First-principles data

ordered Hf0.75Ti0.25S0.5Se1.5 (space group C2, No. 5), two-dimensional (2D) nanosheet, thickness of 2 layers / HSEsol / VBM depth below vacuum 6.09 eV
chalcopyrite BeGeAs2, (110) surface plane, 7.6 Å thick film / DFT (PBEsol) / VBM depth below vacuum 5.04 eV
copper aluminum telluride, two-dimensional (2D) nanosheet / HSE06 hybrid DFT / VBM depth below vacuum 5.14 eV
ordered Ga0.2Al0.8As0.2Sb0.8 (space group Imm2, No. 44), (100) surface plane, 4.3 Å thick film / DFT (PBEsol) / VBM depth below vacuum 5.20 eV
ordered ScSbS0.5Te2.5, two-dimensional (2D) nanosheet / revTPSS (remark: doubtful) / VBM depth below vacuum 5.20 eV
2H-WTe2 (space group P63/mmc), sheet, 1 layer / r2SCAN+rVV10 / VBM depth below vacuum 4.88 eV
Sr2HfS4 (space group Pbam, No. 55), (100) surface plane, 14.6 Å thick film / optPBE-vdW / VBM depth below vacuum 5.36 eV
SrMgSe2 (space group R-3m), (11-20) surface, 10.3 Å film / PBEsol+D3 / VBM depth below vacuum 4.02 eV
B2NP (space group Pmn2_1, No. 31), (100) surface plane, 4.3 Å thick film / r2SCAN+D3(BJ)-ATM / VBM depth below vacuum 6.13 eV
SrYSe2F (space group P4/nmm, No. 129), (100) surface plane, 8.1 Å thick film / HSE06 hybrid DFT / VBM depth below vacuum 5.16 eV
Li3AlGa2O6 (space group Cm, No. 8), (010) surface plane, 13.8 Å thick film / HSE06 hybrid DFT / VBM depth below vacuum 6.92 eV
NaHgF3 (space group R3c, No. 161), (11-20) surface plane, 5.9 Å thick film / r2SCAN+D3(BJ)-ATM / VBM depth below vacuum 7.51 eV